DFT results

Q: What does r2SCAN give for Ca2Ag4Al3 (Cmce, No. 64)?
A: The unscreened plasma energy of free electrons is 4.21 eV, the least unscreened plasma energy over polarisations is 3.72 eV, the lowest plasmon is 11.28 eV, the plasmonic quality −ε1/ε2 at 633 nm is 1.1, the sunlight absorbed by an opaque piece is 25 % and the daylight through a 10 nm film is 31 %.

Q: What does r2SCAN+rVV10 give for CH10AlFN2O6P2 (Cmcm)?
A: The mean Bader charge (F) is -0.91 e.

Q: What does r2SCAN give for Ce2N2S (P-3m1, No. 164)?
A: The nearest neighbours (Ce–N) is 2.29 Å and the nearest neighbours (Ce–S) is 2.98 Å.

Q: What does r2SCAN+U give for CoCrF6 (P-1, No. 2)?
A: The bulk modulus is 44 GPa.